According to transition-state theory on rev-vdW-DF2//r²SCAN+rVV10, the reaction C4H11O3Si* + H* → C4H10 + H2O3Si* at a full inhibitor layer of butyltrihydroxysilane (bound by Si(nBu)(OH)3 + OH* → SiC4H11O3* + H2O; 3.6 per nm²) on a-Al$_{2}$O$_{3}$ (7.2 OH/nm²) (1.11 nm² of surface per supercell) (remark: r2SCAN+rVV10 missed its lab check on layers' densities and losses; a higher saddle may lie on the way; one patch of a glass that a learned potential made; the slab has a lower form) has an Arrhenius parameter E$_{a}$ for the forward rate constant at 250 °C of 1.78 eV, a log10[k₊ (s⁻¹)] for the forward reaction at 250 °C of -4.4 and a log10 of the backward rate constant (s⁻¹) at 250 °C of -10.0.